Simulation summary

monoclinic HfO2 (P21/c), S on O's site, on the O site with 3 Hf neighbours at a mean 2.08 Å, net spin 0 μB at charge +8 and 1 μB at charge +7; DD-r2SCAN (remark: it has rearranged away from the named sites; the same atoms are lower as another defect; one charge is never the lowest (negative U); an unsure charge correction; the carrier changes its orbital on the way; one vibration describes it poorly; the host also self-traps holes; such barriers missed their lab check, and real ones can be far lower); classical hole-capture energy barrier from the crossing of the configuration-coordinate curves, initial charge +7 0.30 eV; hole capture barrier from Marcus theory (initial charge state +7) 0.12 eV